First-principles data

crystal, symmetry, functional, result
erbium manganese phosphide Er2Mn12P7, P-6, DFT-r2SCAN, mean Bader basin volume (Er) 14.4 Å³; mean Bader basin volume (Mn) 11.4 Å³; mean Bader basin volume (P) 18.2 Å³
NaSc3(H2PO3)6(HPO3)2, P-1, DFT-r2SCAN, mean Bader basin volume (Na) 8.5 Å³; mean Bader basin volume (Sc) 8.3 Å³; mean Bader basin volume (H) 6.5 Å³; mean Bader basin volume (P) 3.8 Å³; mean Bader basin volume (O) 17.4 Å³
dysprosium platinum phosphide DyPtP, P-6m2, DFT-r2SCAN, mean Bader basin volume (Dy) 15.4 Å³; mean Bader basin volume (Pt) 22.7 Å³; mean Bader basin volume (P) 18.6 Å³
TiTaW3, Cm, DFT-r2SCAN, mean Bader basin volume (Ti) 10.1 Å³; mean Bader basin volume (Ta) 15.2 Å³; mean Bader basin volume (W) 18.8 Å³
calcium tantalum vanadium oxide Ca2TaVO6, P-1, r²SCAN+U, mean Bader basin volume (Ca) 11.8 Å³; mean Bader basin volume (Ta) 8.8 Å³; mean Bader basin volume (V) 7.7 Å³; mean Bader basin volume (O) 12.9 Å³
AgBiSeF2, Cmcm, DFT-r2SCAN, mean Bader basin volume (Ag) 31.3 Å³; mean Bader basin volume (Bi) 19.8 Å³; mean Bader basin volume (Se) 27.9 Å³; mean Bader basin volume (F) 14.4 Å³
iron aluminum germanide Fe3AlGe, R-3m, DFT-r2SCAN, mean Bader basin volume (Fe) 13.8 Å³; mean Bader basin volume (Al) 9.4 Å³; mean Bader basin volume (Ge) 17.6 Å³
cubic pyrochlore Bi2Ti2O7, -, DFT-r2SCAN, mean Bader basin volume (Bi) 16.6 Å³; mean Bader basin volume (Ti) 7.0 Å³; mean Bader basin volume (O) 12.9 Å³
La2Pd3Ga5, Ibam, DFT-r2SCAN, mean Bader basin volume (La) 22.1 Å³; mean Bader basin volume (Pd) 21.5 Å³; mean Bader basin volume (Ga) 17.4 Å³
Mn-Ru-Pt compound Mn6RuPt, P4/mmm, DFT-r2SCAN, mean Bader basin volume (Mn) 12.1 Å³; mean Bader basin volume (Ru) 18.8 Å³; mean Bader basin volume (Pt) 21.6 Å³
W2SeS3, P-6m2, r²SCAN+rVV10, mean Bader basin volume (W) 13.1 Å³; mean Bader basin volume (Se) 22.8 Å³; mean Bader basin volume (S) 21.2 Å³
C13H21NO3, P21, r²SCAN+rVV10, mean Bader basin volume (C) 7.8 Å³; mean Bader basin volume (H) 6.7 Å³; mean Bader basin volume (O) 16.2 Å³; mean Bader basin volume (N) 11.5 Å³
lanthanum rhodium hydride LaRhH4, Immm, DFT-r2SCAN, mean Bader basin volume (La) 20.1 Å³; mean Bader basin volume (Rh) 20.8 Å³; mean Bader basin volume (H) 6.3 Å³
Ba2VO4Cl, Pbcm, DFT-r2SCAN, mean Bader basin volume (Ba) 25.1 Å³; mean Bader basin volume (V) 7.5 Å³; mean Bader basin volume (O) 17.2 Å³; mean Bader basin volume (Cl) 35.3 Å³
FrRb2Au3P2, R-3m, r²SCAN+rVV10, mean Bader basin volume (Fr) 40.9 Å³; mean Bader basin volume (Rb) 26.7 Å³; mean Bader basin volume (Au) 27.0 Å³; mean Bader basin volume (P) 29.2 Å³
Pu3O5N, C2/c, r²SCAN+U, mean Bader basin volume (Pu) 15.1 Å³; mean Bader basin volume (N) 13.0 Å³; mean Bader basin volume (O) 11.8 Å³
strontium palladium phosphide SrPd12P6, R-3m, DFT-r2SCAN, mean Bader basin volume (Sr) 21.1 Å³; mean Bader basin volume (Pd) 16.7 Å³; mean Bader basin volume (P) 14.6 Å³
AgBiCr2O8, I-4, DFT-r2SCAN, mean Bader basin volume (Ag) 16.2 Å³; mean Bader basin volume (Bi) 16.3 Å³; mean Bader basin volume (Cr) 6.8 Å³; mean Bader basin volume (O) 12.9 Å³
CeCoPH, P4/nmm, DFT-r2SCAN, mean Bader basin volume (Ce) 19.1 Å³; mean Bader basin volume (Co) 11.2 Å³; mean Bader basin volume (P) 18.7 Å³; mean Bader basin volume (H) 8.2 Å³
thallium mercury rhodium fluoride TlHgRhF6, P312, DFT-r2SCAN, mean Bader basin volume (Tl) 31.8 Å³; mean Bader basin volume (Hg) 20.2 Å³; mean Bader basin volume (Rh) 12.0 Å³; mean Bader basin volume (F) 15.7 Å³
La4Sn, Imma, DFT-r2SCAN, mean Bader basin volume (La) 30.5 Å³; mean Bader basin volume (Sn) 39.8 Å³
nickel zinc carbide Ni3ZnC, Pm-3m, DFT-r2SCAN, mean Bader basin volume (Ni) 10.7 Å³; mean Bader basin volume (Zn) 12.1 Å³; mean Bader basin volume (C) 7.8 Å³
strontium tin antimonide SrSn3Sb4, Pnma, r²SCAN+rVV10, mean Bader basin volume (Sr) 20.1 Å³; mean Bader basin volume (Sn) 29.8 Å³; mean Bader basin volume (Sb) 36.8 Å³
rubidium silver chloride Rb2AgCl3, Pnma, r²SCAN+rVV10, mean Bader basin volume (Rb) 26.9 Å³; mean Bader basin volume (Ag) 22.6 Å³; mean Bader basin volume (Cl) 32.9 Å³